With PBE, we obtain for a neutral Re vacancy (site 1 of 3) in Re7B3 [P63mc] (40-atom cell) a DOS within ~0.4 eV of E_F of 0.511 states/eV per atom.
With PBEsol+D3(BJ), we obtain for the (001) surface of Cu [Fm-3m] (7.3 Å film) (remark: doubtful: it includes the strain energy of another functional's geometry) a surface energy of 2.96 J/m^2. As measured, Cu (Fm-3m) has a mean surface energy of 1.65 J/m² (solid-vapour).
Calculations on In2AlP2Sb [Imm2] with PET-OMat-S (machine-learned potential) yield a θ_D from the mean sound velocity of 278.6 K.
With PET-OMAD-S (machine-learned potential), we obtain for AuCu3-type YIn3 [Pm-3m] an enthalpy of formation of -0.49 eV per atom.